Calculated properties

r2SCAN+U predicts that a (100)-oriented Fe2MnCa3O8 surface in P21 (terminated by a half layer of O, with O beneath, from the bulk band edges) has an ionization potential of 6.14 eV.

hybrid DFT (HSE06) gives a (001)-oriented CdBaS2 surface in Pnma (S-terminated, with Cd beneath, from the bulk band edges) an ionization potential of 6.44 eV.

hybrid DFT (HSE06) predicts that a (102)-oriented TaCuS3 surface in Pnma (Cu-terminated, with S, S, S, Ta, Ta, S and Cu beneath, from the bulk band edges) has an ionization potential of 5.54 eV.

hybrid DFT (HSE06) predicts that the (110) surface of barium zinc fluoride (BaZnF4) in Cmc21 (F-terminated, with Ba beneath, from the bulk band edges) has an ionization potential of 7.67 eV.

hybrid DFT (HSE06) predicts that the (01-12) surface of magnesium sulfide (MgS) in R3m (terminated by a half layer of S, with Mg, S and Mg beneath, from the bulk band edges) has an ionization potential of 7.13 eV.

hybrid DFT (HSE06) predicts that the (110) surface of Ba6Fe8S15 in I4/m (ending in half a plane of Ba2S over S, from the bulk band edges) has an ionization potential of 3.86 eV.

hybrid DFT (HSE06) predicts that a (001)-oriented TcSbO2F8 surface in P21/c (terminated by a half layer of F, with a half layer of F, O, F and TcF2 beneath, from the bulk band edges) has an ionization potential of 11.41 eV.

DFT (r2SCAN) gives a (310)-oriented GaCu2LaSr2O7 surface in Ima2 (Cu-terminated, with Ga beneath, from the bulk band edges) an ionization potential of 4.07 eV.

hybrid DFT (HSE06) predicts that the (010) surface of LiMnPO4 in Cmcm (ending in half a plane of O over Li, from the bulk band edges) has an ionization potential of 7.85 eV.

DFT (r2SCAN) gives the (010) surface of M'-LuTaO4 in P2/c (ending in 2 O over Lu, from the bulk band edges) an ionization potential of 8.07 eV.

DFT (r2SCAN) gives a (010)-oriented La3ONSe2 surface in C2/m (La3ONSe2-terminated, with La3ONSe2 beneath, from the bulk band edges) an ionization potential of 4.32 eV.

hybrid DFT (HSE06) gives the (110) surface of Al4Sb3As in P-43m (ending in Al2SbAs over Al, from the bulk band edges) an ionization potential of 5.23 eV.

DFT (r2SCAN) gives a (11-20)-oriented TiSrSi3O9 surface in P-6c2 (O-terminated, with a half layer of Si2O6, Si and 2 O beneath, from the bulk band edges) an ionization potential of 9.68 eV.

hybrid DFT (HSE06) gives a (100)-oriented MnBiS2Cl surface in Pnma (terminated by a half layer of S, with Bi beneath, from the bulk band edges) an ionization potential of 5.91 eV.

hybrid DFT (HSE06) gives a (100)-oriented Ge7Si9 surface in Pm (Ge2Si2-terminated, with Ge2Si2, Ge2Si2 and GeSi3 beneath, from the bulk band edges) an ionization potential of 5.03 eV.

hybrid DFT (HSE06) predicts that the (112) surface of YZr2F11 in Ibam (ending in half a plane of F over F, from the bulk band edges) has an ionization potential of 12.18 eV.

r2SCAN+rVV10 gives a (100)-oriented InBiS3 surface in P21/m (S-terminated, with InS beneath, from the bulk band edges) an ionization potential of 6.26 eV.

r2SCAN+rVV10 gives a (110)-oriented YbCs2Cl4 surface in I4/mmm (terminated by a half layer of Cl, with Cs2YbCl2 beneath, from the bulk band edges) an ionization potential of 3.06 eV.

DFT (r2SCAN) predicts that a (110)-oriented GaAg2BSe4 surface in I-4 (Se-terminated, with AgB beneath, from the bulk band edges) has an ionization potential of 5.66 eV.

hybrid DFT (HSE06) predicts that a (10-116)-oriented Cd4SeS3 surface in R3m (Cd4SeS3-terminated, with Cd4SeS3 beneath, from the bulk band edges) has an ionization potential of 6.29 eV.

DFT (r2SCAN) gives a (101)-oriented Pt4Ti2HfSb4 surface in I-42m (terminated by a half layer of Sb, with Pt beneath, from the bulk band edges) an ionization potential of 4.86 eV.

hybrid DFT (HSE06) predicts that a (100)-oriented V3MgO7 surface in Pnma (Mg-terminated, with 2 O, O and 2 V beneath, from the bulk band edges) has an ionization potential of 5.52 eV.

DFT (r2SCAN) predicts that the (001) surface of MgHf2O5 in Cmcm (ending in MgO over O, from the bulk band edges) has an ionization potential of 5.94 eV.

DFT (r2SCAN) predicts that the (100) surface of RuSbTe in P21 (ending in SbTe over 2 Ru, from the bulk band edges) has an ionization potential of 4.94 eV.